First-principles data

At the LAK on r2SCAN geometries level, an O atom (bonded to 3 In; 2.88 Å from the defect) at interstitial H (charge -1; as H on metal; nearest metals In at 1.8 Å, In at 2.3 Å, Ga at 3.2 Å, Zn at 3.5 Å and Ga at 3.5 Å) in low-density a-InGaZnO4 model with ρ = 5.53 g·cm⁻³ (remark: such values missed their lab check; a learned potential made the glass; usually not the lowest form at this charge) shows a ¹⁷O NMR quadrupolar coupling parameter C_Q of 4.80 MHz.
At the r²SCAN level, an O atom (bonded to 1 In and 3 Zn at 2.04 to 2.11 Å) in amorphous In-Ga-Zn oxide (In:Ga:Zn = 2:1:1) (defect-free, quenched sample 2) (remark: such values missed their lab check; a learned potential made the glass) shows a ¹⁷O NMR quadrupolar coupling parameter C_Q of 3.62 MHz and an asymmetry parameter of the nuclear quadrupole interaction of 0.55.